Simulation summary

Compound & Space group & System & Method & Remark & ω$_{max}$(Γ) [1/cm] \\
\hline
Ga$_2$SbBi & I$\bar{4}$2d, No. 122 & - & r2SCAN meta-GGA & without LO-TO splitting & 213 \\
indium gallium telluride (InGaTe$_2$) & I4/mcm, No. 140 & uniaxial strain ε = -1% along [100] & BEEF-vdW & without LO-TO splitting & 214 \\
Sn2GeSi2 & R-3m & -1.6% biaxial strain in the (0001) plane & DFT (PBEsol) & without LO-TO splitting & 414 \\
ordered Al$_{0.5}$In$_{0.5}$GaNAs & Pm, No. 6 & +1.5% (001) biaxial strain & r2SCAN meta-GGA & without LO-TO splitting & 575 \\
ZrSi2-type HfSi$_2$ & - & (010)-plane biaxial strain: +1.5%, cell clamped out of plane & HSE06 hybrid DFT & without LO-TO splitting & 425 \\
intermetallic TaNb$_3$Mo$_4$ & Pmmm, No. 47 & - & r2SCAN meta-GGA & without LO-TO splitting & 254 \\
intermetallic MgRhPtAu & Pmmm, No. 47 & - & DFT (PBEsol) & without LO-TO splitting & 277 \\
lanthanum aluminum silver sulfide (LaAl$_4$AgS$_8$) & R3m, No. 160 & - & DFT (PBEsol) & without LO-TO splitting & 461 \\